{"compound": "polar orthorhombic (Pca21) ZrO2 with Si on 3.12% of the cation sites and Sn on 3.12% of the cation sites", "system": "stress-free, one quasi-random Zr30SiSnO64 cell, uniform polarization reversal through the tetragonal structure", "method": "r2SCAN+rVV10", "mean displacement of the anion sublattice relative to the cation sublattice [Å]": 0.450, "effective charge of an anion over its travel [e]": -1.95}
{"compound": "wurtzite GaN co-doped with Ca (8.33% of cation sites) and Si (8.33% of cation sites)", "system": "(0001) film at 0% biaxial strain, one quasi-random Ga40Ca4Si4N48 cell, uniform polarization reversal through the layered hexagonal structure", "method": "r2SCAN+rVV10", "mean displacement of the anion sublattice relative to the cation sublattice [Å]": 1.284, "effective charge of an anion over its travel [e]": -2.98}